Calculated properties

Task: estimate the HSE06 result for C on O's site next to La on Hf's site in HfO2 [Pca21] (in its lowest form at each charge) (remark: not checked against measurements).
Answer: relaxation volume ΔV_rel of the 0 charge state 17.1 Å³

Q: What does HSE06 give for a nearest-neighbor Pt_Si–Bi_Si pair in diamond cubic elemental silicon [Fd-3m, No. 227] (most stable geometry for each charge state) (remark: the spin is unsure)?
A: The relaxation volume ΔV_rel of the 0 charge state is 13.8 Å³, the minimum dE_f/dε over defect orientations for biaxial tensile strain in the (001) plane, charge state 0 is -194 meV/%, the upper bound over defect orientations of the formation energy change per unit tensile biaxial strain in the (001) plane, defect charge 0 is -38 meV/%, the dE_f/dε for uniaxial stress ∥ [110] (ε > 0 in tension, q = 0, min. over orientations) is -152 meV/% and the dE_f/dε for uniaxial stress ∥ [110] (ε > 0 in tension, q = 0, max. over orientations) is 15 meV/%.

Q: What does HSE06 give for a nearest-neighbor In_Sn–Ga_Sn pair in rutile tin(IV) oxide [P4_2/mnm, No. 136] (most stable geometry for each charge state) (remark: the pair may not be bound; not checked against measurements)?
A: The relaxation volume for q = -2, E_F at the VBM is 1.3 Å³, the V_rel (q = -2, E_F = CBM) is -16.3 Å³, the slope of defect formation energy vs. (001) biaxial tensile strain, charge state -2, Fermi level at VBM is -38 meV/% and the rate of change of formation energy with axial tensile strain, stress applied along [100] only, charge -2, electron chemical potential at the valence band maximum is -8 meV/%.

Q: What does r²SCAN give for Hf on Al's site next to Sc on Al's site in wurtzite AlN [P63mc] (in its lowest form at each charge) (remark: not checked against measurements)?
A: The relaxation volume for q = +1, E_F at the VBM is 14.8 Å³, the V_rel (q = +1, E_F = CBM) is 21.6 Å³, the slope of defect formation energy vs. (001) biaxial tensile strain, charge state +1, Fermi level at VBM is -302 meV/%, the strain derivative of the defect formation energy for uniaxial stress along [100] (tensile strain positive), charge state +1, E_F at the VBM, minimum over defect orientations is -112 meV/% and the max. dE_f/dε over orientations (uniaxial stress ∥ [100], tensile ε > 0, q = +1, E_F = E_VBM) is -105 meV/%.

Task: estimate the r²SCAN result for Fe on Ga's site next to Si on Ga's site in wurtzite GaN [P63mc] (in its lowest form at each charge) (remark: not checked against measurements).
Answer: relaxation volume for q = +1, E_F at the VBM -3.9 Å³, V_rel (q = +1, E_F = CBM) 1.8 Å³, slope of defect formation energy vs. (001) biaxial tensile strain, charge state +1, Fermi level at VBM 35 meV/%, strain derivative of the defect formation energy for uniaxial stress along [100] (tensile strain positive), charge state +1, E_F at the VBM, minimum over defect orientations 4 meV/% and max. dE_f/dε over orientations (uniaxial stress ∥ [100], tensile ε > 0, q = +1, E_F = E_VBM) 16 meV/%

Task: estimate the DD-r2SCAN result for the point defect Ag_Ge in α-germanium (most stable geometry for each charge state) (remark: the spin is unsure).
Answer: relaxation volume ΔV_rel of the 0 charge state 6.1 Å³, biaxial strain coefficient of the formation energy, (001) plane, tensile strain positive, charge state q = 0 -37 meV/% and ∂E_form/∂ε for [110] uniaxial loading with free lateral relaxation, tensile strain positive, charge 0 -18 meV/%

Q: What does r²SCAN give for the point defect Cr_B in cubic boron monoarsenide (most stable geometry for each charge state) (remark: not checked against measurements)?
A: The relaxation volume for q = -1, E_F at the VBM is 16.6 Å³, the V_rel (q = -1, E_F = CBM) is 17.7 Å³, the slope of defect formation energy vs. (001) biaxial tensile strain, charge state -1, Fermi level at VBM is -224 meV/%, the strain derivative of the defect formation energy for uniaxial stress along [110] (tensile strain positive), charge state -1, E_F at the VBM, minimum over defect orientations is -148 meV/% and the max. dE_f/dε over orientations (uniaxial stress ∥ [110], tensile ε > 0, q = -1, E_F = E_VBM) is -73 meV/%.

Q: What does HSE06 give for the point defect Li_i in zinc-blende ZnS [F-43m, No. 216] (lowest-energy state along the hop path) (remark: not checked against measurements)?
A: The relaxation volume for q = +1, E_F at the VBM is 10.8 Å³ and the V_rel (q = +1, E_F = CBM) is 20.9 Å³.

Q: What does r²SCAN give for a nearest-neighbor V_Al–O_i pair in Cu3Al [Pmmn, No. 59] (with lattice parameters ordered a < b) (remark: only metastable, as the same atoms are lower as a pair)?
A: The ΔV_rel, 192-site supercell is 4.2 Å³, the minimum interatomic distance between the defect atom and Al is 1.80 Å, the d(O–vac) is 1.96 Å and the Bader charge of the O defect atom is -1.39 e.

Task: estimate the r²SCAN result for a nearest-neighbor H_i–Sr_Zr pair in monoclinic zirconium(IV) oxide [P2_1/c, No. 14] (most stable geometry for each charge state) (remark: the pair may not be bound; not checked against measurements).
Answer: relaxation volume for q = -3, E_F at the VBM 18.6 Å³, V_rel (q = -3, E_F = CBM) 18.2 Å³, slope of defect formation energy vs. (001) biaxial tensile strain, charge state -3, Fermi level at VBM -290 meV/% and rate of change of formation energy with axial tensile strain, stress applied along [100] only, charge -3, electron chemical potential at the valence band maximum -177 meV/%

Task: estimate the HSE06 result for the point defect P_i in bixbyite yttrium sesquioxide (lowest-energy state along the hop path) (remark: a rival form or path lies close; not checked against measurements).
Answer: relaxation volume for q = -1, E_F at the VBM 17.0 Å³ and V_rel (q = -1, E_F = CBM) 12.4 Å³

Task: estimate the HSE06 result for a nearest-neighbor Ge_C–B_C pair in diamond (carbon) (most stable geometry for each charge state).
Answer: relaxation volume for q = +1, E_F at the VBM 11.8 Å³, V_rel (q = +1, E_F = CBM) 12.6 Å³, slope of defect formation energy vs. (001) biaxial tensile strain, charge state +1, Fermi level at VBM -608 meV/%, strain derivative of the defect formation energy for uniaxial stress along [110] (tensile strain positive), charge state +1, E_F at the VBM, minimum over defect orientations -368 meV/% and max. dE_f/dε over orientations (uniaxial stress ∥ [110], tensile ε > 0, q = +1, E_F = E_VBM) -234 meV/%

Task: estimate the DD-r2SCAN result for a nearest-neighbor P_Si–P_Si pair in sinoite (disilicon dinitride oxide) (most stable geometry for each charge state) (remark: not checked against measurements).
Answer: relaxation volume ΔV_rel of the 0 charge state -1.5 Å³, biaxial strain coefficient of the formation energy, (001) plane, tensile strain positive, charge state q = 0 -27 meV/% and ∂E_form/∂ε for [100] uniaxial loading with free lateral relaxation, tensile strain positive, charge 0 53 meV/%

Q: What does r²SCAN give for the point defect Ge_Cd in sphalerite-type cadmium(II) telluride (most stable geometry for each charge state) (remark: not checked against measurements)?
A: The relaxation volume for q = +2, E_F at the VBM is 5.1 Å³, the V_rel (q = +2, E_F = CBM) is 30.6 Å³, the slope of defect formation energy vs. (001) biaxial tensile strain, charge state +2, Fermi level at VBM is -8 meV/% and the rate of change of formation energy with axial tensile strain, stress applied along [110] only, charge +2, electron chemical potential at the valence band maximum is -4 meV/%.

Task: estimate the HSE06 result for a nearest-neighbor Li_Mg–Li_Mg pair in rock-salt magnesium monoxide (most stable geometry for each charge state) (remark: not checked against measurements).
Answer: relaxation volume ΔV_rel of the 0 charge state 1.2 Å³

Task: estimate the r²SCAN result for a nearest-neighbor V_In–Zr_In pair in c-diindium trioxide (most stable geometry for each charge state) (remark: not checked against measurements).
Answer: relaxation volume for q = -2, E_F at the VBM 4.7 Å³, V_rel (q = -2, E_F = CBM) -6.1 Å³, (dE_f/dε_∥)_min over orientations, (001) biaxial strain, tension positive, q = -2, E_F = E_VBM -69 meV/%, largest (most positive) strain derivative of the formation energy among defect orientations, (001) biaxial tension, charge state -2, Fermi level at the valence band maximum -40 meV/%, strain derivative of the defect formation energy for uniaxial stress along [110] (tensile strain positive), charge state -2, E_F at the VBM, minimum over defect orientations -50 meV/% and max. dE_f/dε over orientations (uniaxial stress ∥ [110], tensile ε > 0, q = -2, E_F = E_VBM) 12 meV/%

Q: What does DD-r2SCAN give for Re on Ga's site in zinc-blende GaP [F-43m] (in its lowest form at each charge) (remark: not checked against measurements)?
A: The relaxation volume for q = +1, E_F at the VBM is 0.9 Å³, the V_rel (q = +1, E_F = CBM) is -2.0 Å³, the slope of defect formation energy vs. (001) biaxial tensile strain, charge state +1, Fermi level at VBM is -6 meV/% and the rate of change of formation energy with axial tensile strain, stress applied along [110] only, charge +1, electron chemical potential at the valence band maximum is -3 meV/%.

Task: estimate the r²SCAN result for the point defect Fe_i in alpha-quartz germanium(IV) oxide [P3_121, No. 152] (lowest-energy state along the hop path) (remark: not checked against measurements).
Answer: relaxation volume for q = +3, E_F at the VBM -5.9 Å³ and V_rel (q = +3, E_F = CBM) 14.1 Å³

Q: What does DD-r2SCAN give for a nearest-neighbor Zr_Si–Sn_Si pair in α-quartz silicon(IV) oxide (most stable geometry for each charge state) (remark: the pair may not be bound; not checked against measurements)?
A: The relaxation volume ΔV_rel of the 0 charge state is 35.7 Å³, the biaxial strain coefficient of the formation energy, (001) plane, tensile strain positive, charge state q = 0 is -155 meV/%, the dE_f/dε for uniaxial stress ∥ [100] (ε > 0 in tension, q = 0, min. over orientations) is -102 meV/% and the dE_f/dε for uniaxial stress ∥ [100] (ε > 0 in tension, q = 0, max. over orientations) is -24 meV/%.

Task: estimate the r²SCAN result for a nearest-neighbor V_Si–B_Si pair in 3C-carborundum [F-43m, No. 216] (most stable geometry for each charge state) (remark: the spin is unsure; not checked against measurements).
Answer: relaxation volume for q = -1, E_F at the VBM -3.2 Å³, V_rel (q = -1, E_F = CBM) -2.7 Å³, (dE_f/dε_∥)_min over orientations, (001) biaxial strain, tension positive, q = -1, E_F = E_VBM 35 meV/%, largest (most positive) strain derivative of the formation energy among defect orientations, (001) biaxial tension, charge state -1, Fermi level at the valence band maximum 74 meV/%, strain derivative of the defect formation energy for uniaxial stress along [110] (tensile strain positive), charge state -1, E_F at the VBM, minimum over defect orientations 18 meV/% and max. dE_f/dε over orientations (uniaxial stress ∥ [110], tensile ε > 0, q = -1, E_F = E_VBM) 39 meV/%

Task: estimate the HSE06 result for a nearest-neighbor W_Hf–Ga_Hf pair in ordered Hf0.5Zr0.5O2 [Pc, No. 7] (atomically ordered alloy, global-minimum geometry for each charge state q) (remark: not checked against measurements).
Answer: relaxation volume ΔV_rel of the 0 charge state -5.2 Å³

Q: What does r²SCAN give for a nearest-neighbor N_O–Hf_La pair in hexagonal lanthanum sesquioxide [P-3m1, No. 164] (most stable geometry for each charge state) (remark: not checked against measurements)?
A: The relaxation volume for q = -1, E_F at the VBM is -2.8 Å³ and the V_rel (q = -1, E_F = CBM) is -3.1 Å³.

Q: What does HSE06 give for a nearest-neighbor Si_Zn–Ag_Zn pair in wurtzite zinc monoxide (most stable geometry for each charge state) (remark: not checked against measurements)?
A: The relaxation volume for q = +1, E_F at the VBM is 6.0 Å³, the V_rel (q = +1, E_F = CBM) is 8.6 Å³, the slope of defect formation energy vs. (001) biaxial tensile strain, charge state +1, Fermi level at VBM is -82 meV/%, the strain derivative of the defect formation energy for uniaxial stress along [100] (tensile strain positive), charge state +1, E_F at the VBM, minimum over defect orientations is -41 meV/% and the max. dE_f/dε over orientations (uniaxial stress ∥ [100], tensile ε > 0, q = +1, E_F = E_VBM) is -13 meV/%.

Task: estimate the HSE06 result for a nearest-neighbor Cl_O–Ca_Ga pair in β-gallium sesquioxide [C2/m, No. 12] (most stable geometry for each charge state) (remark: not checked against measurements).
Answer: relaxation volume for q = +2, E_F at the VBM 20.1 Å³ and V_rel (q = +2, E_F = CBM) 35.0 Å³